DFT results

Compound & Case & Method & Remark & Result \\
\hline
pristine W(110) & reaction HfCp(NMe2)3 → C11H22HfN3* + H* (by C-H scission; HfCp(NMe2)3 = (cyclopentadienyl)tris(dimethylamido)hafnium) at a full inhibitor layer of aniline (bound by aniline → C6H6N* + ½ H2; 2.7 per nm²), in-plane cell area 1.48 nm², pressure of the gas 10 Pa & transition-state theory on rev-vdW-DF2//r²SCAN+rVV10 & not checked against measurements; a product has no bond to the surface, and might desorb; with estimated vibrations & log10 of the reverse rate constant in s⁻¹ at 250 °C 8.7 \\
bare Cu(111) & reaction Hf(MeCp)2Me2 → C14H19Hf* + H* (by C-H scission; Hf(MeCp)2Me2 = dimethylbis(methylcyclopentadienyl)hafnium) at a full inhibitor layer of butanethiol (bound by BuSH → C4H9S* + ½ H2; 6.1 per nm²), less one molecule per cell,, 1.48 nm² cell, gas at 10 Pa & transition-state theory on r²SCAN+rVV10 & not checked against measurements; a product has no bond to the surface, and might desorb; an unconfirmed saddle; with estimated vibrations & log10 of the reverse rate constant in s⁻¹ at 250 °C 0.6 \\
amorphous HfO2 with 6.7 OH/nm² & reaction Hf(NMe2)4 → HfC8H24N4(H)* (in which the surface's O-H bond parts, with what it took from the surface in brackets; Hf(NMe2)4 = tetrakis(dimethylamido)hafnium) at a full inhibitor layer of benzotriazole (bound by benzotriazole + OH* → C6H4N3* + H2O; 4.2 per nm²), in-plane cell area 1.19 nm², pressure of the gas 10 Pa & transition-state theory on optB88-vdW//r²SCAN+rVV10 & not checked against measurements; a product has no bond to the surface, and might desorb; includes a rearrangement of the surface; one patch of a glass that a learned potential made; other bonds change too; the inhibitors move aside, over an unknown barrier; with estimated vibrations & log10 of the reverse rate constant in s⁻¹ at 250 °C -6.8 \\
bare TiN(100) & reaction [C3H4F3S]* + MoCl5 → Cl* + [C3H4F3S]MoCl4 at a full inhibitor layer of CF3C2H4SH (bound by CF3C2H4SH → C3H4SF3* + ½ H2; 5.6 per nm²), less one molecule per cell,, 1.78 nm² cell, gas at 10 Pa & transition-state theory on rev-vdW-DF2//r²SCAN+rVV10 & not checked against measurements; from a constrained structure, not a true saddle; in the adsorbed product the ligand only bridges to the surface; other bonds change too; the top may be a constrained point on the way into the layer; with estimated vibrations & log10 of the reverse rate constant in s⁻¹ at 400 °C -2.2 \\
amorphous MoO3 with 4.1 OH per nm² (a model of molybdenum's native oxide) & reaction [C2H5O]* + MoO2Cl2 → Cl* + [C2H5O]MoO2Cl at a full inhibitor layer of ethanol (bound by EtOH + OH* → C2H5O* + H2O; 3.4 per nm²), less one molecule per cell,, 1.46 nm² cell, gas at 10 Pa & transition-state theory on ωB97M-V//r²SCAN+rVV10 & not checked against measurements; from a constrained structure, not a true saddle; in the adsorbed product the ligand only bridges to the surface; one patch of a glass that a learned potential made; the constraint may raise the top; the products lie above the transition state; with estimated vibrations & log10 of the reverse rate constant in s⁻¹ at 400 °C 11.0 \\
pristine Ru(0001) & reaction Ru(tmm)(CO)3 → Ru(tmm)(CO)2* + CO* (Ru(tmm)(CO)3 = tricarbonyl(trimethylenemethane)ruthenium) at a full inhibitor layer of pinacolborane (bound by HBpin → BC6H12O2* + ½ H2; 2.5 per nm²), less one molecule per cell,, in-plane cell area 1.57 nm², pressure of the gas 10 Pa & transition-state theory on rev-vdW-DF2//r²SCAN+rVV10 & not checked against measurements; from a constrained structure, not a true saddle; with estimated vibrations & log10 of the reverse rate constant in s⁻¹ at 250 °C 11.1; base-10 logarithm of the per-site forward rate in s⁻¹ at 250 °C, assuming no reverse reaction 4.2 \\
wurtzite CoO(0001) with 5.7 bridging OH per nm² (a model of cobalt's native oxide) & reaction C6H11O* + H2O → C6H12O + OH* at a full inhibitor layer of 3-hexyne (bound by hexyne + H* → C6H11*; 2.8 per nm²), 1.40 nm² cell, gas at 10 Pa & transition-state theory on optB88-vdW//r²SCAN+rVV10 & r2SCAN+rVV10 missed its lab check on layers' densities and losses; a higher saddle may lie on the way; the top comes before the co-reactant splits; this method nearly closes the oxide's gap & log10 of the reverse rate constant in s⁻¹ at 250 °C 8.7; log10 of the reaction probability at 250 °C -10.1 \\
pristine Mo(110) & reaction Si(OH)(OtBu)3 → Si(OtBu)3* + OH* (Si(OH)(OtBu)3 = tris(tert-butoxy)(hydroxy)silane) at a full inhibitor layer of (dimethylamino)trimethylsilane (bound by SiMe3(NMe2) → SiC5H14N* + ½ H2; 2.0 per nm²), in-plane cell area 1.54 nm², pressure of the gas 10 Pa & transition-state theory on r²SCAN+rVV10 & not checked against measurements; a product has no bond to the surface, and might desorb; from a constrained structure, not a true saddle; other bonds change too; the inhibitors move aside, over an unknown barrier; with estimated vibrations & log10 of the reverse rate constant in s⁻¹ at 250 °C -10.6 \\